First-principles data

KMgBi (No. 129), P = 8 GPa by PET-MAD-S 1.6 (machine-learned potential) → lowest zone-center optical phonon frequency (negative if imaginary) 65.98 cm⁻¹
CsCaCO<sub>3</sub>F (No. 187), constrained to the CsPbCO<sub>3</sub>F lattice by r2SCAN meta-GGA → lowest zone-center optical phonon frequency (negative if imaginary) -145.9 cm⁻¹, average electronic part of the relative permittivity 2.402, polarization-averaged long-wavelength refractive index 1.550, extraordinary minus ordinary refractive index -0.106